| Crystal | Symmetry | Case | Method | Cell length a [Å] | Unit-cell edge length c [Å] | Average distance from the dopant site to its 6 nearest neighbors [Å] | Change in average atomic volume [%] |
|---|---|---|---|---|---|---|---|
| Li2TaNbO6 | R3 | Hf substituting for Ta, 1 in 4 | DFT (PBEsol) | 5.146 | 13.87 | 2.067 | 1.033 |